r²SCAN+rVV10 predicts that MnPt5 (C2/m) (remark: not the ground state) has a net spin moment of 0.8 Bohr magnetons per atom.
DFT (r2SCAN) gives a (010)-oriented slab of Rh3CuZn2 (about 13 Å thick ({110} on the underlying cubic axes), with Ni for the outermost Cu) (remark: doubtful) a net spin moment of 0.3 Bohr magnetons per atom.
DFT (PBEsol) predicts that a (110)-oriented MnPtCuAl surface (F-43m) (6.4 Å film) has a net spin moment of 1.0 Bohr magnetons per atom.
r²SCAN+rVV10 predicts that a (100)-oriented FeRhCo2 surface (I-4m2) (7.2 Å film) has a net spin moment of 2.0 Bohr magnetons per atom.
hybrid DFT (HSE06) predicts that a (100)-oriented Co3Si surface (Pmmn) (4.0 Å film) has a net spin moment of 1.5 Bohr magnetons per atom.
DFT (PBEsol) predicts that a (001)-oriented orthorhombic perovskite ScVO3 surface (5.0 Å film) has a net spin moment of 0.4 Bohr magnetons per atom.
DFT (PBEsol) predicts that a (001)-oriented CeSI surface (Pbca) (7.4 Å film) has a net spin moment of 0.3 Bohr magnetons per atom.
DFT (r2SCAN) predicts that a (010)-oriented LaMoO4 surface (C2/c) (11.4 Å film) has a net spin moment of 0.2 Bohr magnetons per atom.
DFT (r2SCAN) predicts that a (101)-oriented LaCr2P2 surface (I4/mmm) (3.6 Å film) has a net spin moment of 1.7 Bohr magnetons per atom.
DFT (LDA) gives VO2 (C2/m) a net spin moment of 0.3 Bohr magnetons per atom.
DFT (r2SCAN) predicts that a (11-20)-oriented MnFePdNi surface (P3m1) (6.4 Å film) has a net spin moment of 2.0 Bohr magnetons per atom.
DFT (PBEsol) gives a (100)-oriented LiFeO3 surface (Pnna) (7.1 Å film) (remark: not the ground state) a net spin moment of 0.5 Bohr magnetons per atom.
hybrid DFT (HSE06) gives Cs3RbGd4Se8 (R-3m) a net spin moment of 1.8 Bohr magnetons per atom.
DFT (PBEsol) gives EuMg2SiGe (Cmcm) a net spin moment of 1.4 Bohr magnetons per atom.
DFT (LDA) gives the (110) surface of MnGa2O4 (C2/m) (14.3 Å film) (remark: not the ground state) a net spin moment of 0.7 Bohr magnetons per atom.
AM05 gives In2MnHfTiS6 (C2) a net spin moment of 0.5 Bohr magnetons per atom.
DFT (LDA) gives a (110)-oriented Ni7Cu3 surface (C2/m) (10.1 Å film) a net spin moment of 0.3 Bohr magnetons per atom.
DFT (PBEsol) predicts that Ta2Cr2MoFe (C2/m) has a net spin moment of 0.3 Bohr magnetons per atom.
SOGGA11 gives FeNi6Al (P4/mmm) a net spin moment of 0.6 Bohr magnetons per atom.
HSE06+D3(BJ) predicts that a sheet of 2H-VSe2 (P63/mmc) (2 layers) has a net spin moment of 0.3 Bohr magnetons per atom.
r²SCAN+rVV10 gives Ti2CoPd (P4/mmm) a net spin moment of 0.1 Bohr magnetons per atom.
DFT (PBEsol) predicts that MnRuNiGa (F-43m) has a net spin moment of 1.0 Bohr magnetons per atom.
hybrid DFT (HSE06) gives a (110)-oriented Zr4CrZn3 surface (P4/mmm) (6.9 Å film) (remark: doubtful: the cells may be in different spin or electronic states, so their differences needn't come from the stated change) a net spin moment of 0.5 Bohr magnetons per atom.
DFT (PBEsol) predicts that RbErO2 (R-3m) has a net spin moment of 0.8 Bohr magnetons per atom.